Calculated properties

We ran TASK on r²SCAN geometries on GaAs (F-43m) with Si on 3.7% of the As sites (8.1×10²⁰ cm⁻³) (periodic array of neutral dopants, at the undoped r2SCAN lattice, no spin-orbit coupling) (remark: not checked against measurements) and found that its rms hole–defect scattering matrix element of the dopant multiplied by supercell volume Ω, for q = 0.64 Å⁻¹ at 0.34 eV from the valence band maximum is 47 eV Å³.